compound & space group & theory & net magnetization [T] & spin polarization ratio at the Fermi level [%] \\
\hline
hexagonal ordered TaTe$_{0.5}$Se$_{1.5}$ & P-6m2 & r2SCAN+rVV10 & 0.13 & -28 \\
ScHf2Co3 & P4/mmm & r2SCAN & 0.26 & 67 \\